Simulation summary

Within r2SCAN, monoclinic La$_{4}$RuCu in C2/c, #15 is found to have a mean interband ε2 from 800 to 2500 nm of 37. La2Te in I4/mmm was studied in r²SCAN+rVV10, where its calculated band gap with spin-orbit coupling equals 0.00 eV. trigonal Ca$_{2}$PbCl$_{6}$ in P-31m, #162 was studied in r²SCAN+rVV10, where its calculated least direct gap equals 4.65 eV and its calculated band gap with spin-orbit coupling equals 3.67 eV. Within r2SCAN, Sr5AuZn4 in P4/mmm is found to have a colour CIELAB (L*) of 81, a colour CIELAB (a*) of -3, a colour CIELAB (b*) of 6 and a colour CIELAB (C*) of 7. rhombohedral LaZr$_{4}$S$_{8}$ in R-3m, #166 was studied in r2SCAN, where its absorption of a small sphere in water (400 to 700 nm) equals 11 μm²/μm³ and its absorption of a small sphere in water (700 to 1350 nm) equals 17 μm²/μm³. Ruthenium-99 Mössbauer spectra of orthorhombic Ho$_{2}$RuB$_{6}$ in Pbam, #55 was studied in r2SCAN, where its isomer shift against Ru metal (Ru) equals -0.23 mm/s, its quadrupole coupling (Ru) equals -0.25 mm/s, its field gradient Vzz (Ru) equals -3.17 ×10²¹ V/m² and its field gradient's asymmetry (Ru) equals 0.19. tetragonal YbRuIrSi$_{2}$ in I-4m2, #119 was studied in r2SCAN, where its site moments (Yb) equals 0.32 μB. Within r2SCAN, TiZn in Pmma is found to have a states at the Fermi level per eV per atom of its element (Ti 3d) of 0.89 and a states at the Fermi level per eV per atom of its element (Zn 3d) of 0.017. KBiIn2Cl6 in R3 was studied in r²SCAN+rVV10, where its calculated band gap equals 3.0 eV. Within r2SCAN, tetragonal Sr$_{4}$InO$_{5}$ in I4, #79 is found to have a shear modulus of 46.2 GPa, a Young's modulus of 118 GPa, a Poisson ratio of 0.28, a density of 5.39 g/cm³, a hydrostatic bulk modulus of 90.1 GPa and a universal anisotropy index of 0.03. olivine-type NaEuGeO$_{4}$ was studied in r2SCAN, where its mean Bader charge (Na) equals 0.88 e, its mean Bader charge (Eu) equals 2.15 e, its mean Bader charge (Ge) equals 2.40 e and its mean Bader charge (O) equals -1.36 e. Within HSE06, tetragonal Li$_{2}$Cu$_{2}$O(SO$_{4}$)$_{2}$ in P4$_{2}$, #77 is found to have a sizes of the largest moments within atomic spheres (Cu) of 0.74 μB.